First-principles data

When a neutral vacant tellurium site (VTe) (site 2 of 4) in trigonal MgCd3Te4 (space group P3m1, no. 156) (supercell of 32 atoms) is calculated with PBE0@PBE, the calculated maximum bandgap in the neighbourhood of the Fermi energy is 2.110 eV and the calculated gap between the highest occupied and lowest unoccupied levels is 2.110 eV. We ran PBE on a neutral silicon interstitial (Si_i) in monoclinic Si2CO6 (space group C2, no. 5) (supercell of 36 atoms) and found that its calculated maximum bandgap in the neighbourhood of the Fermi energy is 2.305 eV and its calculated gap between the highest occupied and lowest unoccupied levels is 2.305 eV.